lone magnesium adatom on suspended monolayer 1H-WSe2 with a tungsten monovacancy
functional: RPBE on r2SCAN+rVV10 geometries
remark: the same calculation in r2SCAN+rVV10 missed its lab check
binding energy at the most stable site, relative to the free atom (positive = bound): 3.80 eV
energy at the most stable site relative to an adatom on the pristine sheet: -3.85 eV

single Cr atom on suspended single-layer 1T-PtSe2 with one V_Se in the top face
functional: RPBE on r2SCAN+rVV10 geometries
remark: the same calculation in r2SCAN+rVV10 missed its lab check; a lower state that displaces an atom of the sheet isn't counted
binding energy at the most stable site, relative to the free atom (positive = bound): 2.76 eV
energy at the most stable site relative to an adatom on the pristine sheet: -1.63 eV

single Y atom on free-standing monolayer 1H-MoS2 with one S of the top layer substituted by O
functional: rev-vdW-DF2 on r2SCAN+rVV10 geometries
remark: the same calculation in r2SCAN+rVV10 missed its lab check
binding energy at the most stable site, relative to the free atom (positive = bound): 3.80 eV
transition-state energy relative to the isolated atom, for passage through the sheet: 1.11 eV
energy at the most stable site relative to an adatom on the pristine sheet: -1.27 eV
transition-state energy for passing through the sheet, relative to an adatom on the pristine sheet: 3.65 eV

one Se atom on free-standing monolayer h-BN with a divacancy
functional: RPBE-D3(0) on r2SCAN+rVV10 geometries
remark: barely checked against measurements
binding energy at the most stable site (relative to the free atom, positive if bound): 5.17 eV
energy relative to an adatom on the pristine sheet (at its deepest site): -4.76 eV

one Ga atom on a free-standing pristine WSe2 monolayer with the trigonal prismatic 1H structure
functional: rev-vdW-DF2 on r2SCAN+rVV10 geometries
remark: the same calculation in r2SCAN+rVV10 missed its lab check
binding energy at the most stable site, relative to the free atom (positive = bound): 0.76 eV
transition-state energy relative to the isolated atom, for passage through the sheet: 2.96 eV

one Mo atom on free-standing pristine monolayer GaS
functional: r2SCAN+rVV10
remark: this method missed its lab check
binding energy at the most stable site, relative to the free atom (positive = bound): 2.51 eV
E_f at the lowest-energy site (μ_Mo = bulk Mo): 3.48 eV

one Sb atom on free-standing graphene with a divacancy whose 4 rim atoms each carry one H
functional: r2SCAN+rVV10
remark: this method missed its lab check
binding energy at the most stable site, relative to the free atom (positive = bound): 0.15 eV
transition-state energy relative to the isolated atom, for passage through the sheet: 2.61 eV
E_f at the lowest-energy site (μ_Sb = bulk Sb): 2.64 eV
saddle-point energy for Sb permeation through the sheet, relative to bulk Sb: 5.40 eV
energy at the most stable site relative to an adatom on the pristine sheet: 0.02 eV
transition-state energy for passing through the sheet, relative to an adatom on the pristine sheet: 2.78 eV

Cu (copper) (space group Fm-3m), substitutional W-P pair (both on Cu sites), separated by 2.44 Å, their lattice sites by 2.53 Å, 4 host atoms adjacent to both, 108-site supercell
functional: PBEsol on rescaled r2SCAN geometries
remark: the same calculation in r2SCAN missed its lab check on indium's pairs in Cu and Ag
binding energy of the complex (positive if association is favoured): 0.369 eV

one Mn atom on free-standing monolayer 1H-MoSe2 with two Se vacancies, one in each face and as close as they can be
functional: r2SCAN+rVV10
remark: this method missed its lab check
binding energy at the most stable site, relative to the free atom (positive = bound): 2.99 eV
E_f at the lowest-energy site (μ_Mn = bulk Mn): 0.46 eV
energy at the most stable site relative to an adatom on the pristine sheet: -2.11 eV

lone Mg atom on a substrate-free pristine InSe single layer
functional: RPBE on r2SCAN+rVV10 geometries
remark: the same calculation in r2SCAN+rVV10 missed its lab check
binding energy at the most stable site, relative to the free atom (positive = bound): 0.18 eV

lone K atom on a substrate-free pristine GaSe single layer
functional: r2SCAN+rVV10
remark: this method missed its lab check
binding energy at the most stable site, relative to the free atom (positive = bound): 1.11 eV
transition-state energy relative to the isolated atom, for passage through the sheet: 1.86 eV
E_f at the lowest-energy site (μ_K = bulk K): -0.19 eV
saddle-point energy for K permeation through the sheet, relative to bulk K: 2.78 eV

lone Sb atom on a substrate-free pristine 1T-SnS2 single layer
functional: r2SCAN+rVV10
remark: this method missed its lab check; may not be converged
binding energy at the most stable site, relative to the free atom (positive = bound): 0.83 eV
transition-state energy relative to the isolated atom, for passage through the sheet: 2.44 eV
E_f at the lowest-energy site (μ_Sb = bulk Sb): 1.96 eV
saddle-point energy for Sb permeation through the sheet, relative to bulk Sb: 5.23 eV

single Sr atom on free-standing graphene with an N-doped divacancy (4 rim C atoms replaced by N)
functional: HSE06+rVV10 on r2SCAN+rVV10 geometries
remark: the same calculation in r2SCAN+rVV10 missed its lab check
binding energy at the most stable site, relative to the free atom (positive = bound): 5.81 eV
transition-state energy relative to the isolated atom, for passage through the sheet: -2.00 eV
energy at the most stable site relative to an adatom on the pristine sheet: -4.79 eV
transition-state energy for passing through the sheet, relative to an adatom on the pristine sheet: -0.99 eV

one Sn atom on freestanding graphene containing a 55-77 Stone-Wales defect
functional: rev-vdW-DF2 on r2SCAN+rVV10 geometries
remark: the same calculation in r2SCAN+rVV10 missed its lab check
binding energy at the most stable site, relative to the free atom (positive = bound): 1.37 eV
transition-state energy relative to the isolated atom, for passage through the sheet: 5.13 eV
energy at the most stable site relative to an adatom on the pristine sheet: -0.90 eV
transition-state energy for passing through the sheet, relative to an adatom on the pristine sheet: 5.60 eV

one Al atom on free-standing monolayer 1H-NbS2 with one S vacancy in the upper face
functional: RPBE on rev-vdW-DF2 geometries
remark: the same calculation in r2SCAN+rVV10 missed its lab check
binding energy at the most stable site, relative to the free atom (positive = bound): 3.10 eV
transition-state energy relative to the isolated atom, for passage through the sheet: -1.05 eV
energy at the most stable site relative to an adatom on the pristine sheet: 0.19 eV
transition-state energy for passing through the sheet, relative to an adatom on the pristine sheet: 2.24 eV

lone sodium (Na) atom on free-standing pristine monolayer h-BN, lattice stretched 2% in both in-plane directions
functional: r2SCAN+rVV10
remark: this method missed its lab check
binding energy at the most stable site, relative to the free atom (positive = bound): 0.14 eV
transition-state energy relative to the isolated atom, for passage through the sheet: 8.98 eV
E_f at the lowest-energy site (μ_Na = bulk Na): 0.99 eV
saddle-point energy for Na permeation through the sheet, relative to bulk Na: 10.11 eV